At the r2SCAN level, Cd2ScSbO6 (space group R3, rhombohedral) shows a net moment of 0.00 μB per atom.

At the r2SCAN level, the (111) Fe13Ga3 surface (space group Amm2, orthorhombic) shows a surface energy of 2.13 J/m².

At the r2SCAN+DMFT at 600 K with a fixed double counting, paramagnetic, with an assumed rate for phonons level, Fe3ZnC (space group R-3m) shows a resistivity at 600 K by DMFT of 137 μΩ cm and a Seebeck coefficient at 600 K by DMFT of -0.6 μV/K.

According to Boltzmann equation in r2SCAN, La3ScO6 (space group R-3) has a share of the lattice thermal conductivity that is tunnelling between modes at 300 K by the Boltzmann equation in r2SCAN of 7.84 %, a ratio of the best direction's lattice thermal conductivity to the worst's at 300 K by the Boltzmann equation in r2SCAN of 1.14, a lattice thermal conductivity in its worst direction at 300 K by the Boltzmann equation in r2SCAN of 4.90 W/(m K), a mean width of the phonons, as a share of their frequency, at 300 K by the Boltzmann equation in r2SCAN of 2.72 % and a mean lattice thermal conductivity in r2SCAN at 300 K of 5.35 W/(m K).